DFT results

formula & case & method & remark & core-level Mo 3d5/2 binding-energy shift (relative to Mo bonded to 4 N in gaseous Mo(NtBu)2(NMe2)2) [eV] & initial-state part of the Mo 3d5/2 shift (relative to Mo bonded to 4 N in gaseous Mo(NtBu)2(NMe2)2) [eV] & final-state (screening) part of the Mo 3d5/2 shift (relative to Mo bonded to 4 N in gaseous Mo(NtBu)2(NMe2)2) [eV] \\
\hline
hydroxylated α-cristobalite SiO$_2$(101) (single silanols, 4.9 OH/nm²) & Mo atom (in C8H19MoN2; bonded to H and 2 N, and to O of the surface) of the adsorbed product of the step O-Mo(NtBu)2(NMe2)* → O-MoH(NtBu)2* + MeN=CH2 (earlier: Mo(NtBu)2(NMe2)2 binds at O-H and loses NMe2 as HNMe2), surface coverage 0.61 nm⁻² & r2SCAN ΔSCF on r2SCAN+rVV10 geometries & not checked against measurements; the product may have lower forms; less sure for a transition metal in a compound & 0.77 & 1.13 & -0.36 \\